| crystal | method | remark | Φ_Bn [eV] | Φ_Bp [eV] |
|---|---|---|---|---|
| P21/m TaSe3(10-1) on F-43m CdSe(110), fit 2 | r2SCAN+rVV10 with HSE06 band edges | this method failed a lab check: a barrier's change between two metals on one substrate | 0.559 | 0.831 |
| P63/mmc Tc(0001) on P21/c La2SiO5(10-1), fit 3 | r2SCAN+rVV10 with HSE06 band edges | this method failed a lab check: a barrier's change between two metals on one substrate | 2.56 | 3.68 |